Simulation summary

| formula | symmetry | system | method | remark | static relative permittivity |
|---|---|---|---|---|---|
| SrCa₃SiGeO₈ | C2 | - | PBEsol | - | 9.3 |
| KRbNa₂ZrS₃Se | Cm | - | r²SCAN | doubtful: the cells may differ in a second way, such as a distortion that only some of them made, so their differences needn't come from the stated change | 5.5 |
| YIn₂Cu₃O₆ | C2/m | - | r²SCAN | - | 9.5 |
| CaMg₂Ga₂N₄ | Cm | at the lattice parameters of CaMg₂Al₂N₄ | r²SCAN | - | 16.2 |